First-principles data

Ga2GeBr8 (C2/m)
functional: HSE06
theoretical bandgap energy: 3.58 eV

Ti4Ir2O (Fd-3m), 193Ir Mössbauer spectrum
functional: r2SCAN
δ_IS (Ir, rel. to Ir metal): 2.00 mm/s

Y3Pt2Si4 (C2/m)
functional: r2SCAN
spectral position of the reflectivity minimum: 440 nm
dip reflectance: 34 %

HfIrAl (Cmcm)
functional: r2SCAN
remark: metallic, and in good metals electrons carry most of the heat
ratio of bulk modulus to shear modulus: 2.30
longitudinal acoustic velocity: 4.79 km/s
S-wave velocity V_S: 2.52 km/s
average sound speed v_avg: 2.81 km/s
Debye temperature (Θ_D): 326 K
κ_ph,min: 0.83 W/(m·K)

Cs6AuBr2Cl3 (C2/m)
functional: r²SCAN+rVV10 shifted to the HSE06 gap
n(0): 1.70
optical permittivity ε_opt: 2.89
RI at 589 nm: 1.75
optical birefringence (λ → ∞): 0.002
birefringence at a wavelength of 589 nm: 0.005
Abbe number: 21

C16H8I2N2O2 (P21/c)
functional: r²SCAN+rVV10
splitting of the top two valence bands: 0.00 eV

Y6Ag5Al (Cmmm)
functional: r2SCAN
mean Bader atomic volume of yttrium: 17.3 Å^3
mean Bader atomic volume of silver: 30.4 Å^3
mean Bader atomic volume of aluminum: 30.6 Å^3

Ba3La4Te8 (C2/m)
functional: r²SCAN+rVV10
g(E_F): 0.36 per eV per atom

SrN2 (I4/mmm)
functional: HSE06
size of the largest magnetic moment inside any nitrogen atomic sphere: 0.29 μ_B

AuBiSb (P213)
functional: r²SCAN+rVV10
CIE 1976 lightness: 84
a* value: 2
yellowness (b*): -1
chroma C*: 2

NbFe2Pt (P4/mmm)
functional: r2SCAN
Nb-4d N(E_F) per eV per Nb atom: 0.30
Fe-3d N(E_F) per eV per Fe atom: 0.66
Pt-5d N(E_F) per eV per Pt atom: 0.16

Mg2TiIr5Si2 (P4/mbm)
functional: r2SCAN
g(E_F): 0.24 per eV per atom